Calculated properties

La$_{4}$Au$_{2}$CuAgAl$_{12}$ (space group I4mm, No. 107) by r²SCAN (remark: doubtful: it includes the strain energy of another functional's geometry) → mixing enthalpy with respect to P4mm La$_{2}$AuAgAl$_{6}$ and P4mm La$_{2}$AuCuAl$_{6}$ -1.255 meV per atom